The reaction SiH3(NSi2H6) → SiH2(NSi2H6)* + H* at a full inhibitor layer of butanethiol (bound by BuSH → C4H9S* + ½ H2; 6.1 per nm²), less one molecule per cell, on bare W(110) (1.48 nm² cell, gas at 10 Pa) was studied in transition-state theory on rev-vdW-DF2//r2SCAN+rVV10 (remark: not checked against measurements; from a constrained structure, not a true saddle; its electronic state is in doubt; other bonds change too; the reference layer relaxed to a lower form; the top may be a constrained point on the way into the layer; with estimated vibrations), where its activation energy of the reaction from the adsorbed state, from the local Arrhenius slope at 250 °C equals 0.47 eV and its lg(k/s⁻¹) for the reaction starting from the adsorbed state, 250 °C equals 7.5. The reaction [C8H17S]* + Ru(tmm)(CO)3 → [C8H17S]Ru(tmm)(CO)2* + CO (Ru(tmm)(CO)3 = tricarbonyl(trimethylenemethane)ruthenium) at a full inhibitor layer of 1-octanethiol (bound by OctSH → C8H17S* + ½ H2; 5.7 per nm²), less one molecule per cell, on bare Ru(0001) (1.57 nm² cell, gas at 10 Pa) was studied in transition-state theory on rev-vdW-DF2//r2SCAN+rVV10 (remark: not checked against measurements; from a constrained structure, not a true saddle; the reference layer relaxed to a lower form; the top may be a constrained point on the way into the layer; with estimated vibrations), where its log10 of net reaction events per site per second at 150 °C, disregarding competing reactions equals -15.9, its log10 of net reaction events per site per second at 250 °C, disregarding competing reactions equals -13.2 and its log10 of net reaction events per site per second at 350 °C, disregarding competing reactions equals -11.3.